DFT results

Crystal & Symmetry & System & Theory & Remark & Result \\
\hline
WY$_2$C$_2$ & C2/c & $\mathrm{He_{i}}$ & r2SCAN meta-GGA & in a cell of 20 atoms & He–host binding energy for a single guest atom -1.82 eV; effective volume of one added helium atom 5.2 Å3 \\
AlAgTeSe & I2$_1$2$_1$2$_1$ & - & r2SCAN+rVV10 & - & average volume per atom 27 Å³/atom \\
Pr2RuI2 & P-3m1 & - & r2SCAN+rVV10 & - & average volume per atom 34 Å³/atom \\
potassium strontium phosphate (KSrPO$_4$) & Pnma & (210) face & r2SCAN meta-GGA & - & surface energy γ 0.6 J/m² \\
spinel Sc$_2$CdSe$_4$ (311) surface & - & - & r2SCAN meta-GGA & - & surface energy γ 0.6 J/m² \\
TiOF & P4/mmm & - & r2SCAN+rVV10 & the magnetic order is undecided & maximum local moment m$_{max}$ 0.20 Bohr magnetons; magnetization 0.00 T; abs((N_↑ − N_↓)/(N_↑ + N_↓)) at E$_F$ 0.00 %; E(lowest non-FM order) − E(FM) -1.2 meV per magnetic atom \\
VTaO$_4$ & P2$_1$2$_1$2 & - & HSE06 hybrid DFT & - & calculated E$_{gap}$ 2.2 eV \\
AlPt$_2$Li (331) surface & Fm$\bar{3}$m & - & r2SCAN meta-GGA & - & WF 4.2 eV \\
Nb$_{10}$Ca$_6$C$_{15}$ (100) surface & Im$\bar{3}$m & - & r2SCAN meta-GGA & - & surface energy γ 0.9 J/m² \\
Cr$_7$Rb$_3$O$_{12}$ (001) surface & C2/m & - & r2SCAN meta-GGA & - & r2SCAN E$_{ads}$(H$_2$, molecular) -0.14 eV \\
CsSr4N8 & Fmmm & - & r2SCAN+rVV10 & - & average volume per atom 19 Å³/atom \\
NiZr$_2$P$_2$ & P6$_3$/mmc & - & r2SCAN meta-GGA & - & shear modulus μ 93 GPa; Young's modulus 236 GPa \\
Al$_2$MgNaSbTe$_3$ & Cm & - & r2SCAN+rVV10 & - & E$_f$ -0.7 eV/atom \\
HfMn$_2$O$_6$ & P$\bar{3}$1m & ion: O, by: vacancy, directions: 1 & a search for hops corrected in HSE06 (with a learned potential, which alone relaxed some or all structures) & - & O vacancy migration barrier along the lowest-energy path (HSE06) 1.67 eV \\
Zr15WO9N16 & R3 & - & DFT (PBEsol) & - & shear modulus μ 93 GPa; Young's modulus 242 GPa \\
MoNbAs$_2$S$_4$ & P2$_1$/m & - & r2SCAN meta-GGA & - & average volume per atom 21 Å³/atom \\